{"formula": "ZrNbN₂", "sg": "No. 186", "xc": "r²SCAN", "E_form [eV/atom]": -1.45}
{"formula": "Ti2N", "sg": "P-31m", "case": "(10-11) surface, 12.9 Å film", "xc": "r2SCAN+D3(BJ)", "density of states N(E) averaged over approximately EF ± 0.2 eV [states/eV per atom]": 0.804}
{"formula": "Sc₄Ru₂GaSn", "sg": "No. 166", "case": "point defect Cd_Ga, substituted fraction x = 1/4", "xc": "HSE06", "density of states N(E) averaged over approximately EF ± 0.4 eV [states/eV per atom]": 0.396}
{"formula": "TlSbTeO₆(112̄0) slab", "sg": "No. 149", "case": "slab thickness = 5.3 Å", "xc": "r2SCAN+SOC", "remark": "doubtful: it includes the strain energy of another functional's geometry", "E_surf [J/m²]": 0.73}
{"formula": "Y₄ScAg₅(110) slab", "sg": "No. 123", "case": "slab thickness = 5.0 Å", "xc": "HSE06", "workfunction [eV]": 3.24}
{"formula": "ScTe", "sg": "No. 225", "xc": "rMS-RPBEl", "density of states N(E) averaged over approximately EF ± 0.4 eV [states/eV per atom]": 0.791}
{"formula": "scheelite-type ScVO4", "sg": "I41/a", "case": "(101) surface, 13.2 Å film", "xc": "HSE06", "IP [eV]": 7.55}
{"formula": "BaMgCu2", "sg": "R-3m", "case": "(11-20) surface, 4.5 Å film", "xc": "HSE12s", "workfunction [eV]": 2.94}
{"formula": "Ag₂BiInS₄", "sg": "No. 31", "xc": "r2SCAN+rVV10", "computed largest spacing between adjacent energy levels near the Fermi level [eV]": 1.374, "computed energy separation between the highest filled and lowest empty states [eV]": 1.374}
{"formula": "Ti₃MoCo₂Si₃(010) slab", "sg": "No. 38", "case": "slab thickness = 5.4 Å", "xc": "r2SCAN+rVV10", "computed VBM–CBM gap [eV]": 0.00}
{"formula": "ordered ZrW₀.₅Mo₀.₅S₄", "sg": "No. 6", "case": "point defect Hf_Zr (site 2 of 2), substituted fraction x = 1/8", "xc": "r2SCAN+D3(BJ)", "ΔE_sub [eV]": 0.08}
{"formula": "L10 VIr", "sg": "No. 123", "case": "point defect As_V, substituted fraction x = 1/16", "xc": "r2SCAN+SOC", "density of states N(E) averaged over approximately EF ± 0.4 eV [states/eV per atom]": 0.924}